| crystal | symmetry | case | functional | result |
|---|---|---|---|---|
| Fe6CoGe | R-3m | - | r²SCAN | average DOS within approximately ±0.4 eV of the Fermi level 0.495 states/eV per atom; spin polarisation of the electronic states near the Fermi level -31.88 %; maximum local spin moment 2.947 μ_B |
| D022 NbPd3 | I4/mmm | Cd substituting for Pd (site 1 of 2), 1 in 27 | HSE | average DOS within approximately ±0.4 eV of the Fermi level 0.374 states/eV per atom |
| Ta5Rh | Cmmm | - | r²SCAN | average DOS within approximately ±0.4 eV of the Fermi level 0.746 states/eV per atom |
| La7In | Fm-3m | substitutional gallium on the indium site (GaIn), 1 in every 4 substituted | r²SCAN+SOC | substitution energy 0.38 eV |
| Fe2PtPdNi2 (101) | P4/mmm | film thickness 7.7 Å | r²SCAN | average DOS within approximately ±0.2 eV of the Fermi level 0.802 states/eV per atom; spin polarisation of the electronic states near the Fermi level -55.07 %; maximum local spin moment 3.254 μ_B |
| LaBi3 | I4/mmm | (100) surface, 11.8 Å film | LDA (VWN) | average DOS within approximately ±0.2 eV of the Fermi level 0.628 states/eV per atom |
| PbSn3Se4 | Cmmm | - | GGA-PBEsol | Hill shear modulus 30.64 GPa; E_VRH 77.62 GPa; Hill-averaged Poisson ratio 0.267; polycrystalline longitudinal elastic wave velocity v_l 3.761 km/s; aggregate shear-wave velocity V_S 2.121 km/s; Θ_D (elastic) 234.8 K |
| TaNb4VC3 | P3m1 | substitutional boron on the carbon site (B_{C}) (next to 3 Nb and 3 V), 1 in every 12 substituted | GGA-PBEsol | average DOS within approximately ±0.4 eV of the Fermi level 0.540 states/eV per atom |